Q: What does HSE06 give for Gd2Pd6In (space group P-3m1, #164)?
A: The formation energy is -0.87 eV/atom.

Q: What does r2SCAN give for Ge3O4 (space group Pbam, #55)?
A: The formation energy is -1.43 eV/atom.

Q: What does PBEsol give for CsHSb2MoO9 (space group P21/c)?
A: The formation energy is -1.57 eV/atom.

Task: estimate the PBEsol result for Ti3IrPd2Ge2Si (space group Amm2, #38).
Answer: formation energy -0.82 eV/atom

Task: estimate the LDA result for ordered In0.5Al1.5SeTe2 (space group Imm2, #44) (remark: doubtful: it includes the strain energy of another functional's geometry).
Answer: formation energy -0.22 eV/atom

Q: What does r²SCAN-L give for Ba2Mg6Si2Ge (space group Cm, #8) (remark: doubtful: it includes the strain energy of another functional's geometry)?
A: The formation energy is -0.31 eV/atom.

Q: What does r2SCAN give for Ag7Ni3 (space group C2/m, #12)?
A: The formation energy is 0.14 eV/atom.

Q: What does GAM give for LiSeAsS (space group Cm)?
A: The formation energy is -0.48 eV/atom.

Q: What does PET-OMat-S (machine-learned potential) give for Cr2Rh3 (space group I4/mmm)?
A: The formation energy is 0.09 eV/atom.

Q: What does BEEF-vdW give for Co2Pt3Ni2 (space group R3m) (remark: doubtful: it includes the strain energy of another functional's geometry)?
A: The formation energy is 0.05 eV/atom.

Task: estimate the PBEsol result for Fe2PtCoNi4 (space group P4/mmm, #123).
Answer: formation energy -0.09 eV/atom

Task: estimate the r2SCAN result for BaHg2BiSb (space group P21/m, #11).
Answer: formation energy -0.46 eV/atom

Q: What does PBEsol give for LuFeGa5 (space group P4/mmm, #123)?
A: The formation energy is -0.43 eV/atom.

Task: estimate the SevenNet-0 (machine-learned potential) result for Cu2InBS4 (space group I-4).
Answer: formation energy -0.41 eV/atom

Task: estimate the PET-OMat-S (machine-learned potential) result for MnCr2TiSe6 (space group R3, #146).
Answer: formation energy -0.64 eV/atom

Q: What does r2SCAN give for ordered Be3Cd0.5Hg0.5Te4 (space group F-43m, #216)?
A: The formation energy is -0.38 eV/atom.

Task: estimate the HSE06 result for NbCu2Al (space group P63/mmc) (remark: doubtful: it includes the strain energy of another functional's geometry).
Answer: formation energy -0.06 eV/atom

Q: What does r²SCAN+rVV10 give for Bi2AlSbTe6 (space group Pm)?
A: The formation energy is -0.26 eV/atom.

Task: estimate the HSE06 result for ordered Ba0.5Sr0.5AlF5 (space group Imm2, #44).
Answer: formation energy -3.71 eV/atom

Q: What does MACE-MPA-0 (machine-learned potential) give for Co12Cu3Pd (space group P-6m2)?
A: The formation energy is 0.05 eV/atom.

Q: What does MACE-MPA-0 (machine-learned potential) give for antiperovskite Ca3SnO (space group Pm-3m)?
A: The formation energy is -1.69 eV/atom.

Task: estimate the MACE-MPA-0 (machine-learned potential) result for Ni5Ag3In4 (space group P3m1, #156).
Answer: formation energy 0.04 eV/atom

Q: What does PET-OMAD-S+D3(BJ) (machine-learned potential) give for ordered Cd0.6Mg0.4Se0.8Te0.2 (space group R3m, #160)?
A: The formation energy is -0.69 eV/atom.

Q: What does MACE-MPA-0 (machine-learned potential) give for LiMgPdPb (space group F-43m)?
A: The formation energy is -0.43 eV/atom.

Q: What does TPSS give for MgMnCu2N (space group P4/mmm, #123)?
A: The formation energy is 0.09 eV/atom.

Task: estimate the LDA result for Hg5ZnS2Te4 (space group Cm, #8) (remark: doubtful: it includes the strain energy of another functional's geometry).
Answer: formation energy -0.21 eV/atom

Task: estimate the SOGGA result for Co2PtNi (space group Pmmm).
Answer: formation energy -0.03 eV/atom

Q: What does PET-OMat-S (machine-learned potential) give for Sn5Ge4Si3 (space group P3m1)?
A: The formation energy is 0.13 eV/atom.

Q: What does r2SCAN give for Cs2NiBi2 (space group Cmcm, #63)?
A: The formation energy is -0.33 eV/atom.

Task: estimate the r2SCAN result for Sn2GeSe3 (space group C2/c, #15).
Answer: formation energy -0.31 eV/atom

Q: What does LDA give for Co3Rh5 (space group P4/mmm, #123) (remark: doubtful: it includes the strain energy of another functional's geometry)?
A: The formation energy is 0.07 eV/atom.

Task: estimate the PBEsol result for Hg3Sn3Se4Te2 (space group C2/m, #12).
Answer: formation energy -0.22 eV/atom